Calculations on B on Si's site next to interstitial Mn in diamond cubic Si (space group Fd-3m) (charge 0, spin 2, about Cs symmetry, nucleus: Mn with 1 B at 2.25 Å and 9 Si at 2.41 to 2.81 Å, part of the defect and with the most spin) with DD-PBE0 on HSE06 geometries yield a net unpaired spin inside the atomic Voronoi polyhedron of 3.372 electrons.